Task: estimate the r2SCAN ΔSCF on r2SCAN+rVV10 geometries result for a Hf atom (in C4H12HfN2; bonded to 2 N, and to 3 O of the surface) of the adsorbed product of the step Hf(NMe2)3* → Hf(NMe2)2* + NMe2* (earlier: Hf(NMe2)4 dissociates at its bond to NMe2) on clean monoclinic HfO2(-111) slab (0.76 nm⁻² coverage) (remark: its lab check passed, but had no case like this; its calibration, in a metal, may not carry over; the product may have lower forms; less sure for a transition metal in a compound).
Answer: core-level Hf 4f7/2 binding energy (from the vacuum level of the adsorbate-free surface, calibrated to one measured line) 20.81 eV